{"compound": "CaRhBi", "space_group": "No. 62", "method": "r2SCAN", "compression modulus [GPa]": 79}
{"compound": "LiNbO3-type LiOsO3", "space_group": "R3c", "method": "r2SCAN", "compression modulus [GPa]": 172}
{"compound": "HfFeP", "space_group": "No. 62", "method": "r2SCAN", "compression modulus [GPa]": 171}
{"compound": "Cu2InAlSe3S", "space_group": "P1", "method": "r2SCAN", "compression modulus [GPa]": 69}
{"compound": "Sr2Nb5O9", "space_group": "No. 123", "method": "r2SCAN", "compression modulus [GPa]": 198}
{"compound": "ScNi7", "space_group": "Fm-3m", "method": "r2SCAN", "compression modulus [GPa]": 180}
{"compound": "Hf2N2S", "space_group": "No. 194", "method": "r2SCAN", "compression modulus [GPa]": 180}
{"compound": "Y2RuZn4", "space_group": "No. 129", "method": "r2SCAN", "compression modulus [GPa]": 99}
{"compound": "La6Bi2SbSe3", "space_group": "No. 12", "method": "r²SCAN+rVV10", "compression modulus [GPa]": 64}
{"compound": "VWF6", "space_group": "R-3", "method": "r²SCAN+U", "compression modulus [GPa]": 27}
{"compound": "Ag3ZnF6", "space_group": "P21/c", "method": "r2SCAN", "compression modulus [GPa]": 73}
{"compound": "ordered Sr0.5Ca0.5MgBi2", "space_group": "No. 107", "method": "r²SCAN+rVV10", "compression modulus [GPa]": 37}
{"compound": "HfNi8", "space_group": "No. 139", "method": "r2SCAN", "compression modulus [GPa]": 205}
{"compound": "Y2FePt4Si3", "space_group": "No. 115", "method": "r2SCAN", "compression modulus [GPa]": 165}
{"compound": "VCo2Ni", "space_group": "P4/mmm", "method": "r2SCAN", "compression modulus [GPa]": 206}
{"compound": "SrCaGaGeN", "space_group": "No. 11", "method": "r2SCAN", "compression modulus [GPa]": 57}
{"compound": "ScNi2Zn4", "space_group": "No. 139", "method": "r2SCAN", "compression modulus [GPa]": 129}
{"compound": "K3Ni2F7", "space_group": "No. 139", "method": "r²SCAN+U", "compression modulus [GPa]": 64}
{"compound": "Sn3Se2S", "space_group": "P-3m1", "method": "r²SCAN+rVV10", "compression modulus [GPa]": 57}
{"compound": "CaMg4Ga2", "space_group": "Cmmm", "method": "r2SCAN", "compression modulus [GPa]": 44}
{"compound": "NbFeRu2", "space_group": "P4/mmm", "method": "r2SCAN", "compression modulus [GPa]": 233}
{"compound": "PdPt2Cu", "space_group": "No. 123", "method": "r2SCAN", "compression modulus [GPa]": 221}
{"compound": "In2Sn2Te5", "space_group": "No. 12", "method": "r²SCAN+rVV10", "compression modulus [GPa]": 24}
{"compound": "HfZrRu2", "space_group": "Fm-3m", "method": "r2SCAN", "compression modulus [GPa]": 201}